Relaxed structures from a DFT study of S on C's site at the perfect screw dislocation in SiC (F-43m)

They can include metastable forms and reference structures, such as a clean host or a free molecule. Learned potentials proposed many of the starting structures, and made any amorphous part.

The defect in the dipole's cell (C287SSi288, charge +1, net moment 1 μB), relaxed in r2SCAN:
576
Lattice="16.3671 -15.1168 1.5399 15.8743 15.1168 -1.5401 0 0 12.3218" pbc="T T T"
Si 23.152 7.875 -0.745
C 10.644 7.183 -0.566
C 21.358 7.28 -0.589
Si 10.644 5.299 -0.519
Si 12.425 7.826 -0.461
Si 19.55 10.429 -0.458
C 14.235 4.707 -0.384
C 19.581 4.76 -0.442
Si 16.008 5.357 -0.38
C 16 7.244 -0.41
Si 17.778 7.893 -0.439
C 12.422 9.713 -0.429
C 17.77 9.781 -0.395
Si 14.196 10.364 -0.359
Si 14.26 2.82 -0.278
C 14.176 12.25 -0.245
Si 15.94 12.911 -0.216
C 10.92 -0.394 0.044
Si 26.074 0.261 0.037
Si 31.352 0.309 0.026
C 15.885 14.797 -0.02
Si 4.424 0.37 0.07
Si 23.046 0.461 0.108
C 19.769 -2.809 0.302
Si 10.875 -2.281 0.293
C 4.375 2.249 0.299
Si 27.702 2.797 0.344
Si 21.539 -2.157 0.357
C 9.126 -2.99 0.522
C 25.925 2.135 0.451
Si 6.148 2.867 0.504
Si 9.094 -4.817 0.602
C 6.144 4.753 0.582
C 23.407 -5.351 0.667
Si 24.063 5.353 0.7
C 24.065 7.236 0.74
C 7.284 -5.361 0.843
Si 7.939 5.333 0.815
C 7.946 7.222 0.771
Si 25.204 -4.783 0.936
C 22.258 4.795 0.922
Si 9.744 7.808 0.937
C 25.205 -2.897 1.033
Si 22.255 2.941 1.009
Si 20.46 7.915 0.987
C 20.458 9.803 1.036
Si 5.422 -2.135 1.146
C 8.268 -0.462 1.119
C 9.804 2.142 1.072
C 11.553 4.678 1.065
Si 13.331 5.323 1.131
Si 18.681 5.386 1.106
C 13.324 7.21 1.096
C 18.678 7.273 1.083
Si 15.101 7.859 1.132
Si 11.527 10.329 1.104
C 3.65 -2.797 1.204
Si 26.975 -2.268 1.244
C 20.495 2.251 1.206
Si 11.575 2.791 1.174
C 16.906 4.738 1.168
C 15.092 9.746 1.172
Si 16.867 10.398 1.172
C 15.16 2.194 1.298
Si 16.924 2.851 1.272
C 16.839 12.284 1.288
Si 20.474 0.358 1.435
C 13.467 -0.352 1.549
C 26.933 -0.384 1.537
C 18.74 -0.291 1.522
Si 9.945 0.264 1.458
Si 15.216 0.307 1.499
C 5.318 -0.256 1.578
Si 1.757 0.341 1.553
Si 28.696 0.28 1.584
Si 13.515 -2.236 1.742
C 15.415 -12.921 1.754
Si 17.182 -12.264 1.775
C 11.752 -2.889 1.849
C 17.08 -2.833 1.761
Si 18.842 -2.175 1.773
C 28.616 2.165 1.824
Si 3.478 2.876 1.842
C 17.158 -10.378 1.879
Si 13.582 -9.788 1.92
Si 18.933 -9.733 1.94
Si 15.348 -7.255 1.918
C 15.336 -5.369 1.88
Si 17.11 -4.72 1.877
C 11.8 -10.433 1.988
C 13.569 -7.902 1.955
C 18.928 -7.845 1.965
C 20.708 -5.316 2.012
Si 11.763 -4.772 1.957
C 22.509 -2.787 2.039
Si 8.18 -2.248 2.009
Si 9.985 -7.282 2.123
Si 20.71 -7.208 2.062
C 9.985 -5.405 2.122
Si 22.5 -4.697 2.14
Si 6.998 0.444 2.107
C 7.053 2.307 2.096
Si 24.984 2.825 2.122
C 24.981 4.708 2.17
Si 23.154 7.886 2.334
Si 6.376 -4.692 2.446
C 8.86 4.691 2.428
C 26.12 -5.436 2.484
C 6.385 -2.792 2.54
Si 23.068 0.488 2.547
C 23.175 2.35 2.518
Si 8.859 2.8 2.493
Si 21.353 5.411 2.5
C 10.645 7.188 2.517
C 21.359 7.288 2.493
Si 24.308 -2.261 2.573
C 19.578 4.765 2.637
Si 10.648 5.303 2.563
Si 12.426 7.827 2.621
Si 17.777 7.891 2.641
Si 19.548 10.424 2.622
Si 19.585 2.882 2.74
C 14.23 4.702 2.697
Si 16.005 5.355 2.7
C 15.999 7.241 2.671
C 12.421 9.714 2.655
C 17.769 9.777 2.685
Si 14.196 10.363 2.723
C 27.891 -2.903 2.759
Si 2.731 -2.173 2.81
C 12.478 2.158 2.777
C 17.822 2.228 2.831
Si 14.251 2.814 2.803
C 14.174 12.251 2.839
Si 29.652 -2.241 2.858
Si 15.939 12.91 2.868
C 21.405 -0.255 3.015
Si 12.528 0.277 3.039
Si 17.85 0.342 3.023
C 10.727 -0.377 3.129
C 29.619 -0.354 3.063
C 2.633 -0.291 3.06
C 16.112 -0.321 3.065
Si 31.364 0.308 3.095
Si 4.368 0.36 3.142
C 15.881 14.797 3.067
Si 26.08 0.27 3.158
C 18.079 -12.89 3.293
Si 14.514 -12.296 3.331
C 14.415 -2.866 3.298
Si 16.173 -2.207 3.263
C 14.483 -10.409 3.435
Si 16.259 -9.759 3.429
C 18.015 -5.337 3.445
Si 14.437 -4.751 3.411
C 19.765 -2.798 3.381
Si 10.832 -2.252 3.373
Si 21.533 -2.135 3.431
C 4.373 2.251 3.38
Si 27.706 2.801 3.424
C 19.83 -10.357 3.488
C 16.247 -7.872 3.46
Si 12.671 -7.281 3.513
Si 18.026 -7.226 3.488
C 12.665 -5.399 3.482
Si 19.794 -4.693 3.505
C 24.386 -0.454 3.455
C 25.931 2.149 3.532
Si 10.898 -9.798 3.574
Si 21.609 -9.729 3.627
C 10.891 -7.92 3.618
C 21.609 -7.846 3.635
C 9.044 -2.819 3.599
Si 6.137 2.921 3.594
C 23.409 -5.367 3.743
Si 9.064 -4.74 3.679
C 6.14 4.781 3.669
Si 23.402 -7.254 3.793
Si 24.054 5.355 3.777
C 24.061 7.238 3.818
C 7.279 -5.341 3.924
Si 7.943 5.338 3.896
C 7.947 7.224 3.852
Si 25.221 -4.829 3.986
C 22.251 4.785 4.007
Si 9.744 7.81 4.023
C 25.252 -2.994 4.062
Si 22.248 2.913 4.076
C 11.548 4.669 4.148
Si 20.455 7.916 4.068
C 20.451 9.797 4.119
Si 5.423 -2.156 4.224
C 9.784 2.115 4.175
C 16.904 4.738 4.249
Si 13.329 5.318 4.214
Si 18.677 5.387 4.186
C 13.323 7.207 4.178
C 18.676 7.271 4.164
Si 15.102 7.857 4.213
Si 11.526 10.329 4.188
C 3.649 -2.807 4.283
Si 27.004 -2.287 4.304
C 20.482 2.257 4.281
Si 11.565 2.776 4.263
C 15.094 9.745 4.253
Si 16.869 10.398 4.253
C 15.158 2.193 4.376
Si 16.921 2.852 4.35
C 16.843 12.286 4.368
Si 20.489 0.371 4.495
C 13.462 -0.356 4.597
C 27.044 -0.396 4.571
C 5.259 -0.29 4.635
C 18.742 -0.285 4.592
Si 1.759 0.34 4.645
Si 15.206 0.305 4.561
Si 28.746 0.277 4.642
Si 6.979 0.417 4.621
Si 9.898 0.239 4.717
C 15.418 -12.922 4.833
C 17.077 -2.832 4.843
Si 13.509 -2.24 4.81
Si 17.183 -12.266 4.854
C 11.747 -2.895 4.906
Si 18.837 -2.169 4.85
C 28.623 2.162 4.9
Si 3.477 2.875 4.926
C 17.157 -10.38 4.96
Si 13.582 -9.787 5.001
Si 18.933 -9.737 5.02
C 13.569 -7.901 5.038
C 18.924 -7.85 5.045
Si 15.347 -7.255 5
C 15.335 -5.369 4.962
Si 11.761 -4.776 5.025
Si 17.108 -4.72 4.958
C 11.801 -10.43 5.071
Si 20.706 -7.22 5.14
C 20.698 -5.332 5.089
C 22.483 -2.83 5.093
Si 9.982 -7.283 5.185
C 9.981 -5.406 5.171
Si 22.485 -4.722 5.209
C 24.372 -0.468 5.156
C 7.043 2.24 5.155
Si 24.957 2.81 5.175
C 24.967 4.7 5.246
Si 8.173 -2.3 5.266
Si 23.15 7.88 5.415
Si 6.366 -4.705 5.535
Si 24.284 -2.311 5.458
C 8.851 4.687 5.508
C 26.116 -5.43 5.569
C 6.366 -2.819 5.643
C 8.262 -0.471 5.606
C 23.146 2.278 5.565
Si 8.84 2.793 5.572
Si 10.644 5.299 5.644
Si 21.348 5.42 5.569
C 10.643 7.185 5.597
C 21.355 7.291 5.571
C 19.576 4.766 5.718
Si 12.425 7.825 5.702
Si 17.779 7.893 5.723
C 12.421 9.713 5.734
Si 19.551 10.429 5.705
C 27.88 -2.9 5.849
Si 19.58 2.884 5.812
C 14.235 4.706 5.779
Si 16.009 5.357 5.783
C 16.001 7.243 5.753
C 17.771 9.78 5.767
Si 14.196 10.362 5.803
Si 2.736 -2.169 5.891
Si 29.647 -2.244 5.942
C 12.498 2.161 5.86
C 17.817 2.228 5.911
Si 14.26 2.82 5.885
C 14.175 12.25 5.918
Si 15.94 12.909 5.947
Si 26.021 0.249 6.042
Si 23.024 0.457 6.019
C 2.663 -0.285 6.147
C 16.091 -0.321 6.143
C 21.324 -0.306 6.061
Si 12.612 0.277 6.118
Si 17.834 0.341 6.09
C 15.881 14.796 6.144
C 10.92 -0.394 6.206
C 29.609 -0.357 6.152
Si 31.357 0.307 6.184
Si 4.425 0.369 6.232
Si 16.165 -2.207 6.343
C 18.078 -12.89 6.375
Si 14.516 -12.295 6.409
C 14.404 -2.863 6.378
C 14.484 -10.41 6.515
Si 16.259 -9.761 6.509
C 16.246 -7.875 6.54
C 18.011 -5.344 6.525
Si 14.431 -4.749 6.492
C 19.755 -2.817 6.459
Si 10.875 -2.28 6.455
Si 21.514 -2.167 6.486
C 4.375 2.249 6.46
Si 27.689 2.785 6.489
C 19.829 -10.357 6.57
Si 12.666 -7.279 6.594
Si 18.023 -7.231 6.568
C 12.656 -5.394 6.563
Si 19.786 -4.707 6.583
C 25.895 2.12 6.58
Si 10.887 -9.799 6.65
Si 21.608 -9.725 6.717
C 10.88 -7.911 6.698
C 21.607 -7.843 6.719
C 9.127 -2.989 6.684
Si 6.149 2.867 6.665
C 6.144 4.753 6.744
C 23.401 -5.362 6.821
Si 9.094 -4.815 6.763
Si 23.402 -7.255 6.875
Si 24.061 5.36 6.855
C 7.944 7.224 6.932
C 24.064 7.24 6.901
C 7.283 -5.357 7.004
Si 25.199 -4.794 7.05
Si 7.939 5.334 6.977
C 25.191 -2.878 7.097
Si 22.242 2.967 7.127
C 22.251 4.811 7.074
Si 9.739 7.82 7.094
C 9.804 2.143 7.234
C 11.553 4.681 7.228
C 18.679 7.273 7.246
Si 20.461 7.915 7.151
C 20.459 9.803 7.2
Si 5.423 -2.135 7.308
C 8.269 -0.462 7.28
Si 11.575 2.792 7.337
C 16.908 4.737 7.332
Si 13.331 5.324 7.294
Si 18.682 5.387 7.269
C 13.323 7.212 7.259
Si 15.101 7.859 7.294
C 15.091 9.746 7.334
Si 11.521 10.338 7.261
Si 16.867 10.397 7.334
C 3.651 -2.797 7.367
Si 26.973 -2.264 7.379
C 20.487 2.251 7.354
Si 16.925 2.852 7.436
C 15.162 2.193 7.463
C 16.838 12.284 7.45
C 26.886 -0.375 7.619
Si 9.946 0.265 7.62
Si 20.417 0.353 7.552
C 13.467 -0.352 7.713
C 5.318 -0.256 7.74
C 18.708 -0.299 7.669
Si 1.756 0.34 7.716
Si 15.214 0.307 7.665
Si 28.693 0.28 7.701
C 15.415 -12.923 7.914
Si 17.182 -12.266 7.935
C 17.075 -2.837 7.922
Si 13.514 -2.237 7.904
Si 18.834 -2.18 7.932
C 17.156 -10.381 8.04
C 15.333 -5.372 8.041
Si 17.106 -4.723 8.038
C 11.752 -2.889 8.011
C 28.605 2.162 7.975
Si 3.478 2.875 8.003
C 11.791 -10.441 8.145
Si 13.577 -9.793 8.078
Si 18.931 -9.737 8.101
C 13.566 -7.906 8.116
C 18.922 -7.851 8.126
Si 15.345 -7.258 8.079
Si 11.763 -4.772 8.118
Si 20.703 -7.221 8.222
C 20.693 -5.332 8.172
C 22.478 -2.834 8.183
Si 8.18 -2.248 8.17
Si 24.982 2.821 8.247
Si 9.984 -7.281 8.283
C 9.985 -5.405 8.282
Si 22.477 -4.741 8.296
Si 6.998 0.444 8.268
C 7.054 2.308 8.258
C 24.98 4.703 8.323
Si 22.905 0.589 8.377
Si 23.155 7.884 8.497
C 26.105 -5.409 8.635
Si 6.377 -4.692 8.608
Si 24.273 -2.487 8.62
C 23.164 2.369 8.637
C 8.86 4.695 8.589
C 6.385 -2.792 8.703
Si 8.86 2.802 8.655
Si 10.646 5.31 8.723
Si 21.359 5.403 8.666
C 10.64 7.201 8.677
C 21.362 7.283 8.658
C 19.583 4.761 8.8
C 16 7.241 8.833
Si 12.423 7.833 8.781
Si 17.777 7.89 8.804
C 12.414 9.722 8.813
C 17.769 9.777 8.847
Si 19.549 10.423 8.784
C 27.873 -2.888 8.912
C 12.48 2.158 8.939
Si 19.593 2.879 8.903
C 14.231 4.702 8.859
Si 16.007 5.354 8.863
Si 14.192 10.367 8.883
Si 2.73 -2.174 8.972
Si 29.644 -2.238 9.015
C 17.83 2.226 8.995
Si 14.253 2.814 8.967
C 14.166 12.256 8.998
Si 15.934 12.912 9.027
C 21.39 -0.251 9.109
C 29.589 -0.35 9.214
C 2.632 -0.292 9.222
C 16.118 -0.322 9.232
Si 12.529 0.277 9.202
Si 17.858 0.34 9.192
C 15.87 14.798 9.226
C 10.728 -0.377 9.292
Si 31.35 0.309 9.253
Si 4.367 0.36 9.304
Si 26.245 0.35 9.277
Si 16.176 -2.208 9.428
C 18.078 -12.891 9.454
Si 14.511 -12.297 9.487
C 14.417 -2.867 9.46
C 19.771 -2.798 9.539
Si 10.832 -2.252 9.535
S 24.292 -0.492 9.45
C 4.373 2.251 9.541
C 14.479 -10.411 9.595
C 19.829 -10.358 9.649
Si 16.258 -9.761 9.589
C 16.246 -7.873 9.621
Si 18.025 -7.228 9.649
C 12.665 -5.4 9.643
C 18.015 -5.337 9.606
Si 14.438 -4.751 9.573
Si 21.54 -2.14 9.588
Si 27.717 2.818 9.582
Si 10.895 -9.799 9.729
Si 12.671 -7.282 9.674
Si 19.794 -4.696 9.669
C 25.93 2.16 9.673
Si 21.609 -9.73 9.789
C 10.89 -7.922 9.778
C 21.608 -7.847 9.797
Si 9.065 -4.741 9.84
C 9.045 -2.819 9.76
Si 6.137 2.922 9.756
C 6.14 4.783 9.831
C 23.406 -5.365 9.907
Si 24.06 5.344 9.941
Si 23.401 -7.255 9.957
C 7.946 7.229 10.015
C 24.064 7.23 9.979
C 7.279 -5.343 10.086
Si 7.943 5.341 10.059
Si 25.219 -4.825 10.165
C 25.229 -2.967 10.231
C 22.264 4.761 10.173
Si 9.741 7.819 10.189
Si 20.457 7.911 10.231
C 9.784 2.115 10.336
Si 22.265 2.881 10.258
C 11.547 4.671 10.307
Si 18.681 5.384 10.349
C 13.321 7.21 10.336
C 18.677 7.269 10.326
C 20.452 9.794 10.28
C 3.649 -2.808 10.445
Si 5.423 -2.156 10.385
C 20.499 2.25 10.445
Si 11.565 2.777 10.423
C 16.908 4.736 10.411
Si 13.328 5.32 10.373
Si 15.101 7.859 10.373
C 15.092 9.747 10.411
Si 11.521 10.337 10.352
Si 16.868 10.399 10.412
Si 26.995 -2.277 10.467
C 15.163 2.193 10.539
Si 16.927 2.851 10.515
C 16.842 12.287 10.527
Si 15.214 0.306 10.727
Si 20.535 0.372 10.659
C 13.467 -0.355 10.76
C 27.013 -0.38 10.756
C 5.259 -0.29 10.796
C 18.777 -0.285 10.757
Si 1.754 0.341 10.805
Si 28.741 0.284 10.819
Si 6.979 0.417 10.783
Si 9.898 0.239 10.878
C 15.412 -12.922 10.992
Si 17.181 -12.266 11.014
C 17.086 -2.83 11.004
Si 13.511 -2.24 10.972
Si 18.851 -2.169 11.017
C 17.156 -10.38 11.12
C 15.337 -5.367 11.124
Si 17.112 -4.718 11.121
C 11.749 -2.896 11.067
C 28.621 2.169 11.061
Si 3.477 2.876 11.086
C 11.802 -10.424 11.23
Si 13.585 -9.783 11.162
Si 18.933 -9.735 11.181
C 13.57 -7.9 11.199
C 18.926 -7.848 11.206
Si 15.349 -7.253 11.162
Si 11.761 -4.777 11.186
Si 9.983 -7.286 11.346
Si 20.708 -7.216 11.302
C 9.982 -5.408 11.332
C 20.704 -5.325 11.252
C 22.5 -2.811 11.267
C 7.043 2.239 11.316
Si 22.492 -4.71 11.378
Si 8.173 -2.3 11.427
Si 24.967 2.795 11.371
C 24.974 4.688 11.41
C 26.109 -5.416 11.746
Si 6.366 -4.707 11.696
Si 24.304 -2.321 11.735
Si 8.839 2.793 11.733
C 8.851 4.687 11.668
Si 21.357 5.405 11.736
C 6.366 -2.82 11.804
C 8.262 -0.471 11.767
C 23.171 2.237 11.766
C 27.872 -2.891 12.011
C 12.497 2.161 12.019
Si 19.593 2.877 11.983
Si 2.735 -2.168 12.05
Si 29.641 -2.239 12.106
C 24.464 -0.533 12.058
C 17.828 2.226 12.074
C 29.6 -0.352 12.325
C 2.662 -0.285 12.305
C 16.108 -0.319 12.306
C 21.37 -0.298 12.258
Si 12.612 0.277 12.278
Si 17.863 0.34 12.26
C 18.076 -12.89 12.535
C 14.408 -2.861 12.539
Si 16.172 -2.205 12.505
Si 14.517 -12.291 12.571
C 14.485 -10.407 12.676
C 19.829 -10.355 12.731
Si 16.261 -9.758 12.67
C 16.249 -7.873 12.701
Si 18.027 -7.227 12.73
C 12.657 -5.393 12.724
C 18.017 -5.34 12.687
Si 14.434 -4.747 12.653
Si 19.795 -4.697 12.748
Si 10.891 -9.799 12.817
Si 12.667 -7.278 12.755
Si 21.608 -9.721 12.879
C 10.881 -7.912 12.86
C 21.609 -7.838 12.881
Si 23.403 -7.245 13.04
